inverse perovskite Sr3GeO (space group Pnma, orthorhombic), -0.75% (001) biaxial strain | CHGNet 0.3.0+D3(BJ) (machine-learned potential) | energy relative to the unstrained cell 0.442 meV/atom | mean in-plane stress, positive in tension -0.386 GPa
alpha-lead(IV) oxide (space group Pbcn, orthorhombic), +1.6% uniaxial strain parallel to [001] | optPBE-vdW | energy relative to the unstrained cell 1.021 meV/atom | uniaxial stress, positive in tension 1.653 GPa
C2H12F6N6Ti (space group C2/m), -1.2% biaxial strain in the (001) plane | r²SCAN+D3(BJ) | energy relative to the unstrained cell 0.681 meV/atom | mean in-plane stress, positive in tension -0.940 GPa
La8P4Se2S (space group C2/m), -2.4% uniaxial strain along [010], other dimensions held | MACE-MPA-0 (machine-learned potential) | energy relative to the unstrained cell 7.961 meV/atom | uniaxial stress, positive in tension -3.815 GPa
Ni5Mn (space group P-62m, hexagonal), -0.75% (0001) biaxial strain | HSE12s (remark: doubtful) | energy relative to the unstrained cell 1.398 meV/atom | mean in-plane stress, positive in tension -2.053 GPa
Sc3InAl2N6 (space group Amm2), +2.4% uniaxial strain along [010] | GGA-PBEsol | energy relative to the unstrained cell 4.903 meV/atom | uniaxial stress, positive in tension 6.303 GPa
MoBaS4 (space group I4_1/a, tetragonal), +0.8% (001) biaxial strain | GGA-PBEsol | energy relative to the unstrained cell 0.407 meV/atom | mean in-plane stress, positive in tension 0.373 GPa
Gd2CN2O2 (space group P-3m1, trigonal), +0.8% (0001) biaxial strain | SevenNet-l3i5 (machine-learned potential) | energy relative to the unstrained cell 1.043 meV/atom | mean in-plane stress, positive in tension 1.392 GPa
SnTe (space group Pnma), +1% uniaxial strain along [010], other dimensions held | r²SCAN+rVV10 | energy relative to the unstrained cell 0.603 meV/atom | uniaxial stress, positive in tension 0.618 GPa
AuCd-type PtMo, +1.5% (001) biaxial strain | MEAM (force field) | energy relative to the unstrained cell 9.831 meV/atom | mean in-plane stress, positive in tension 7.157 GPa
scheelite hafnium germanate, applied [110]–[001] shear of +4.5% | r²SCAN | energy relative to the unstrained cell 5.436 meV/atom | shear stress 3.687 GPa
AlNiCoNb (space group F-43m, cubic), -0.5% (001) biaxial strain | SevenNet-l3i5 (machine-learned potential) | energy relative to the unstrained cell -0.034 meV/atom | mean in-plane stress, positive in tension 0.092 GPa
Pd8Mo (space group I4/mmm, tetragonal), -1.5% (001) biaxial strain | GGA-PBEsol | energy relative to the unstrained cell 4.808 meV/atom | mean in-plane stress, positive in tension -3.732 GPa
MoZr2Ge2 (space group P4/mbm, tetragonal), +3% (100) biaxial strain | MACE-MPA-0 (machine-learned potential) | energy relative to the unstrained cell 5.406 meV/atom | mean in-plane stress, positive in tension 4.166 GPa
Zn4SiGe3O12 (space group Cm, monoclinic), +2% (010) biaxial strain | r²SCAN | energy relative to the unstrained cell 2.609 meV/atom | mean in-plane stress, positive in tension 1.811 GPa
HfZrO4 (space group P-4m2), +2.4% biaxial strain in the (001) plane, other dimensions held | rev-vdW-DF2 | energy relative to the unstrained cell 22.73 meV/atom | mean in-plane stress, positive in tension 12.90 GPa